First-principles data

r2SCAN+rVV10 run on PaSn4S7 in Cm finished: average partial charge on protactinium by Bader partitioning = 2.31 e, average partial charge on tin by Bader partitioning = 1.16 e, average partial charge on sulfur by Bader partitioning = -0.99 e
r2SCAN+rVV10 run on K2CuVSe4 in Fddd finished: average partial charge on potassium by Bader partitioning = 0.83 e, average partial charge on copper by Bader partitioning = 0.38 e, average partial charge on vanadium by Bader partitioning = 1.40 e, average partial charge on selenium by Bader partitioning = -0.86 e
r2SCAN run on double perovskite Sr2CaTeO6 finished: average partial charge on strontium by Bader partitioning = 1.63 e, average partial charge on calcium by Bader partitioning = 1.58 e, average partial charge on tellurium by Bader partitioning = 3.43 e, average partial charge on oxygen by Bader partitioning = -1.38 e
r2SCAN+rVV10 run on Cu6NbWTe8 in P-4m2 finished: average partial charge on copper by Bader partitioning = 0.15 e, average partial charge on niobium by Bader partitioning = 1.28 e, average partial charge on tungsten by Bader partitioning = 0.79 e, average partial charge on tellurium by Bader partitioning = -0.37 e
r2SCAN+U run on AgCoF3 in P-1 finished: average partial charge on silver by Bader partitioning = 0.79 e, average partial charge on cobalt by Bader partitioning = 1.54 e, average partial charge on fluorine by Bader partitioning = -0.77 e
r2SCAN run on HfTiSi2 in Pmc21 finished: average partial charge on hafnium by Bader partitioning = 1.35 e, average partial charge on titanium by Bader partitioning = 1.26 e, average partial charge on silicon by Bader partitioning = -1.31 e
r2SCAN+rVV10 run on Ag3(AsF6)F2 in C222 finished: average partial charge on silver by Bader partitioning = 0.75 e, average partial charge on arsenic by Bader partitioning = 3.25 e, average partial charge on fluorine by Bader partitioning = -0.69 e
r2SCAN run on Li2S5O16 in C2/c finished: average partial charge on lithium by Bader partitioning = 0.93 e, average partial charge on sulfur by Bader partitioning = 3.91 e, average partial charge on oxygen by Bader partitioning = -1.34 e
r2SCAN run on La4RuIn12 in Im-3m finished: average partial charge on lanthanum by Bader partitioning = 1.29 e, average partial charge on ruthenium by Bader partitioning = -0.83 e, average partial charge on indium by Bader partitioning = -0.36 e
r2SCAN run on perovskite EuRhO3 finished: average partial charge on europium by Bader partitioning = 2.02 e, average partial charge on rhodium by Bader partitioning = 1.37 e, average partial charge on oxygen by Bader partitioning = -1.13 e
r2SCAN run on TaNi2 in I4/mmm finished: average partial charge on tantalum by Bader partitioning = 1.28 e, average partial charge on nickel by Bader partitioning = -0.64 e
r2SCAN run on Ni4Rh2Cu3 in C2/m finished: average partial charge on nickel by Bader partitioning = 0.07 e, average partial charge on rhodium by Bader partitioning = -0.29 e, average partial charge on copper by Bader partitioning = 0.10 e
r2SCAN+rVV10 run on Ba4As2BrCl in P2/m finished: average partial charge on barium by Bader partitioning = 1.37 e, average partial charge on arsenic by Bader partitioning = -1.87 e, average partial charge on bromine by Bader partitioning = -0.85 e, average partial charge on chlorine by Bader partitioning = -0.88 e
r2SCAN run on Sr3LuRhO6 in R-3c finished: average partial charge on strontium by Bader partitioning = 1.58 e, average partial charge on lutetium by Bader partitioning = 2.07 e, average partial charge on rhodium by Bader partitioning = 1.18 e, average partial charge on oxygen by Bader partitioning = -1.33 e
r2SCAN+rVV10 run on ZrS2Cl2 in C2/m finished: average partial charge on zirconium by Bader partitioning = 2.22 e, average partial charge on sulfur by Bader partitioning = -0.45 e, average partial charge on chlorine by Bader partitioning = -0.65 e
r2SCAN run on Y2RhGa3 in P63/mmc finished: average partial charge on yttrium by Bader partitioning = 1.50 e, average partial charge on rhodium by Bader partitioning = -1.37 e, average partial charge on gallium by Bader partitioning = -0.55 e